DFT results

Q: What does r2SCAN meta-GGA give for the (001) surface of NiFe (Pmma) (17.2 Å film)?
A: The electronic density of states near the Fermi level (within about 0.2 eV) is 0.570 states/eV per atom, the electron spin polarization in an energy window around EF is -52.80 % and the largest single-site spin moment (m_max) is 3.150 Bohr magnetons.

Q: What does r2SCAN meta-GGA give for a (111) film of Mg3Sc (about 8 Å thick)?
A: The electronic density of states near the Fermi level (within about 0.2 eV) is 0.840 states/eV per atom.

Task: estimate the DFT (PBE) result for a (100) slab of CeFeSi (approximately 8 Å thick, indexed in the ordered unit cell, with Sn on the outermost Si sites) (remark: doubtful: the average over energy may be far from the value at the Fermi level itself, and can even change the other way).
Answer: electronic density of states near the Fermi level (within about 0.2 eV) 1.205 states/eV per atom

Q: What does RPBE give for D019 MoCo3 (#194)?
A: The electronic density of states near the Fermi level (within about 0.2 eV) is 0.728 states/eV per atom, the electron spin polarization in an energy window around EF is -11.08 % and the largest single-site spin moment (m_max) is 0.399 Bohr magnetons.

Task: estimate the DFT (PBEsol) result for the (110) facet of RuNiAl2 (#123) (thickness t = 12.6 Å).
Answer: electronic density of states near the Fermi level (within about 0.2 eV) 0.476 states/eV per atom

Task: estimate the DFT (PBE) result for stumpflite (PtSb).
Answer: electronic density of states near the Fermi level (within about 0.2 eV) 0.486 states/eV per atom

Task: estimate the DFT (PBE) result for MnFe6 (#12) (remark: doubtful).
Answer: electronic density of states near the Fermi level (within about 0.2 eV) 1.683 states/eV per atom

Q: What does DFT (PBE) give for the (11-20) facet of LaScH4 (#166) (thickness t = 5.5 Å)?
A: The electronic density of states near the Fermi level (within about 0.2 eV) is 0.403 states/eV per atom.